Crystal; Case; Theory; Remark; ε_vert(0→+1) − E_VBM(Al0.25Ga0.75N) [eV]; Relaxation energy after the vertical transition from charge 0 to +1 [eV]; Mass-weighted displacement ΔQ between charge states +1 and 0 [amu^½ Å]
O vacancy near the interface of SiO2 on the polar faces of Al0.25Ga0.75N; 1.4 Å into the amorphous SiO2 from interface 1, the metal face, (0001), of Al0.25Ga0.75N against SiO2, at a site bonded to 1 Ga + 2 Si; HSE06; "one site in one model; a metastable level; includes a wider rearrangement of the stack; the carrier is trapped on other atoms nearby; not converged with the cell's size; this method missed its lab check; includes rebonding"; 0.69; 2.12; 15.4